{"formula": "CaMgSi", "sg": "Pnma", "case": "Mg vacancy, in the growth that favours it most", "xc": "r²SCAN with HSE06 band edges", "E_form at the VBM (q = 0) [eV]": 1.60, "E_form at the VBM (q = -1) [eV]": 1.61, "E_form at the VBM (q = -2) [eV]": 1.63}
{"formula": "orthorhombic SrZrO3", "sg": "Pnma", "case": "Li dopant on a Sr site, optimal growth conditions for forming the defect", "xc": "r²SCAN with HSE06 band edges", "E_form at the VBM (q = +1) [eV]": 1.62, "E_form at the VBM (q = 0) [eV]": 2.26, "E_form at the VBM (q = -1) [eV]": 3.11}